Crystal  Theory  Remark  Zero-frequency dielectric constant
melt-quenched amorphous B-Ca-O-N (cation ratio B:Ca = 63:37, N/(N+O) = 0.24)  r2SCAN  a learned potential made the glass  8.57